First-principles data

When the band of the bend of SiH bonded to Ge and two Si (2 modes per cell) at the reacting site after the step Cl* + H* → HCl(g) (at two bonded surface atoms (Ge-Cl and Ge-H)) on (110)-oriented silicon with hydrogen surface termination outside the reaction site (supercell cross-section 1.3 nm²) is calculated with GGA-PBEsol (remark: the product may have lower forms), the intensity-weighted mean harmonic frequency is 578 cm-1.

When the band of the bend of OH bonded to Si (mixed with the Si-O stretch of OH bonded to Si; the lower in wavenumber of 2 such; 3 modes per cell) at the reacting site before the step O-H* + Si(nPr)Cl3 → O-SiCl3* + C3H8 on α-cristobalite SiO2(101) with 4.9 single silanols per nm² (1.6 nm² cell) is calculated with rev-vdW-DF2 (remark: such values missed their lab check in r2SCAN+rVV10), the intensity-weighted mean harmonic frequency is 899 cm-1.

We ran r²SCAN+rVV10 on the band of the antisymmetric N-H stretch of weakly hydrogen-bonded NH2 bonded to Si (5 modes per cell) at the reacting site before the step N-H* + Hf(NMe2)4 → N-Hf(NMe2)3* + HNMe2 on β-Si3N4(0001) (NH2: 6.0 nm⁻², NH: 6.0 nm⁻²) (supercell cross-section 1.5 nm²) (remark: such values missed their lab check in r2SCAN+rVV10) and found that its intensity-weighted mean harmonic frequency is 3600 cm-1 and its harmonic frequency of the deuterated isotopologue (D replacing H) is 2654 cm-1.

We ran GGA-PBEsol on the band of the C-H stretch of CH3 bonded to N (the highest in wavenumber of 3 such; one mode per cell) at the reacting site after the step N-H* + Hf(NEtMe)4 → N-Hf(NEtMe)3* + HNEtMe on NH2/H-terminated AlN(10-10) (one NH2 on each surface Al, one H on each surface N) (supercell cross-section 0.9 nm²) (remark: the product may have lower forms) and found that its harmonic vibrational wavenumber ν̃ is 3051 cm-1.

We ran PBEsol at r²SCAN's lattice on the hydrogen-oxygen pair (H_i–O_i) in m-HfO2 (charge -1, C1 symmetry, local vibrational mode: the highest of 3, mainly a stretch of O-H) and found that its ω_harm is 3446 cm-1.

When gaseous Cl2O (name: dichlorine monoxide) is calculated with ωB97X-D3(BJ), the harmonic vibrational frequency of mode 1 of 3 (ascending order) is 313 cm-1, the harmonic vibrational frequency of mode 2 of 3 (ascending order) is 706 cm-1 and the harmonic vibrational frequency of mode 3 of 3 (ascending order) is 791 cm-1.

We ran ωB97X-D3(BJ) on gaseous H2Se⁺ (doublet, cation of: hydrogen selenide) and found that its harmonic vibrational frequency of mode 1 of 3 (ascending order) is 1066 cm-1, its harmonic vibrational frequency of mode 2 of 3 (ascending order) is 2424 cm-1 and its harmonic vibrational frequency of mode 3 of 3 (ascending order) is 2428 cm-1.

When the band of the antisymmetric Al-O stretch of OH bonded to two Al (mixed with the skeletal bend at Al bonded to six O; bend of OH bonded to two Al; one mode per cell) at the reacting site after the step O-H* + O-HfCl3* → (O)2HfCl2* + HCl (earlier: HfCl4 binds at O-H and loses Cl as HCl) on OH-terminated α-Al2O3(0001) with 15.3 bridging OH nm⁻² (supercell cross-section 1.4 nm²) is calculated with r²SCAN+rVV10 (remark: such values missed their lab check in r2SCAN+rVV10; the product may have lower forms; less sure, as it couples to atoms that were held), the harmonic vibrational wavenumber ν̃ is 618 cm-1.

We ran rev-vdW-DF2 on the band of the Ge-H stretch of GeH bonded to three Ge (one mode per cell) at the reacting site after the step O-H* + Hf(NMe2)4 → O-Hf(NMe2)3* + HNMe2 on Ge(100)-(2×1) surface made up of H–Ge–Ge–OH dimers with all OH groups on one side of the row (supercell cross-section 1.3 nm²) (remark: the product may have lower forms) and found that its harmonic vibrational wavenumber ν̃ is 2005 cm-1.

We ran ωB97X-D3(BJ) on gaseous RhHF2⁻ (doublet, anion of: difluorohydridorhodium) and found that its harmonic vibrational frequency of mode 1 of 6 (ascending order) is 145 cm-1, its harmonic vibrational frequency of mode 2 of 6 (ascending order) is 204 cm-1, its harmonic vibrational frequency of mode 3 of 6 (ascending order) is 483 cm-1, its harmonic vibrational frequency of mode 4 of 6 (ascending order) is 517 cm-1, its harmonic vibrational frequency of mode 5 of 6 (ascending order) is 611 cm-1 and its harmonic vibrational frequency of mode 6 of 6 (ascending order) is 2183 cm-1.

We ran HSE06 at r²SCAN's lattice on vanadium (V, which isn't a vacancy) on Si's site next to interstitial H in 4H-SiC in P63mc (4H polytype, charge +2, C3v symmetry, local vibrational mode: the only one found about its light atoms, mainly a stretch of C-H) (remark: further local modes may be missing) and found that its ω_harm is 3160 cm-1.

We ran r²SCAN on the nitrogen-nitrogen pair (N_i–N_i) in GaN (charge +2, Cs symmetry, local vibrational mode: the 4th highest of 8 found about its light atoms) (remark: the defect has a further local mode, which wasn't calculated) and found that its ω_harm is 834 cm-1 and its harmonic frequency with ¹⁵N substituted for ¹⁴N at both N atoms of the defect is 830 cm-1.

We ran PBEsol at r²SCAN's lattice on N on O's site next to a vacancy of Sc in cubic Sc2O3 in Ia-3 (charge +2, C1 symmetry, local vibrational mode: the 2nd highest of 3, an asymmetric O-N-O stretch) (remark: its lab check passed, but had no case like this) and found that its ω_harm is 1220 cm-1.

We ran ωB97X-D3(BJ) on gaseous GeF2Br⁺ (singlet, cation of: bromodifluorogermyl radical) and found that its harmonic vibrational frequency of mode 1 of 6 (ascending order) is 144 cm-1, its harmonic vibrational frequency of mode 2 of 6 (ascending order) is 184 cm-1, its harmonic vibrational frequency of mode 3 of 6 (ascending order) is 223 cm-1, its harmonic vibrational frequency of mode 4 of 6 (ascending order) is 386 cm-1, its harmonic vibrational frequency of mode 5 of 6 (ascending order) is 825 cm-1 and its harmonic vibrational frequency of mode 6 of 6 (ascending order) is 863 cm-1.

When the nitrogen-vacancy pair (NAs–VAs) in GaAs (charge -1, C1 symmetry, local vibrational mode: the 2nd highest of 3) is calculated with RPBE at r²SCAN's lattice, the ω_harm (64-site cell, 1 k-point) is 442 cm-1.

When interstitial H in 2H-WS2 in P63/mmc (2H polytype, at the measured lattice, charge 0, Cs symmetry, local vibrational mode: the highest of 4, mainly a stretch of S-H) is calculated with RPBE (remark: rough, as the stretch pulls hard on its neighbours), the ω_harm is 1726 cm-1.

When P on Zn's site in wurtzite ZnO in P63mc (charge +3, C3v symmetry, local vibrational mode: the 3rd highest of 3 found about its light atoms, mostly of atoms other than the defect's P) is calculated with PBEsol at r²SCAN's lattice (remark: its lab check passed, but had no case like this; further local modes may be missing), the ω_harm is 830 cm-1.

We ran PBEsol at r²SCAN's lattice on the carbon-magnesium pair (CO–MgHf) in monoclinic HfZrO4 in No. 7 (polar orthorhombic phase, Hf and Zr in alternate (001) planes, charge +2, at a 3-fold site of O, C1 symmetry, local vibrational mode: the 2nd highest of 3, mainly a stretch of O-C) (remark: its lab check passed, but had no case like this) and found that its ω_harm is 1188 cm-1.

We ran r²SCAN on the boron-hydrogen pair (B_Ge–H_i) in zinc-blende SiGe (an ordered alloy, charge 0, C3v symmetry, local vibrational mode: the 5th highest of 6, 2-fold degenerate, in a phonon gap) (remark: its lab check passed, but had no case like this) and found that its ω_harm is 282 cm-1, its harmonic frequency with the defect's H replaced by D is 274 cm-1 and its harmonic wavenumber ν̃ after ¹¹B → ¹⁰B isotope substitution of the defect boron atom is 284 cm-1.

We ran HSE06 at r²SCAN's lattice on the zinc-hydrogen pair (Zn_Ga–H_i) in GaP (charge 0, C3v symmetry, local vibrational mode: the highest of 4, mainly a stretch of P-H) and found that its ω_harm (64-site cell, 1 k-point) is 2532 cm-1.

When gaseous InF3⁻ (doublet, anion of: indium trifluoride) is calculated with ωB97X-D3(BJ), the harmonic vibrational frequency of mode 1 of 6 (ascending order) is 131 cm-1, the harmonic vibrational frequency of mode 2 of 6 (ascending order) is 134 cm-1, the harmonic vibrational frequency of mode 3 of 6 (ascending order) is 163 cm-1, the harmonic vibrational frequency of mode 4 of 6 (ascending order) is 482 cm-1, the harmonic vibrational frequency of mode 5 of 6 (ascending order) is 483 cm-1 and the harmonic vibrational frequency of mode 6 of 6 (ascending order) is 490 cm-1.

When gaseous Ge(OH)⁺ (singlet, cation of: hydroxogermanium) is calculated with ωB97X-D3(BJ), the harmonic vibrational frequency of mode 1 of 4 (ascending order) is 182 cm-1, the harmonic vibrational frequency of mode 2 of 4 (ascending order) is 189 cm-1, the harmonic vibrational frequency of mode 3 of 4 (ascending order) is 912 cm-1 and the harmonic vibrational frequency of mode 4 of 4 (ascending order) is 3855 cm-1.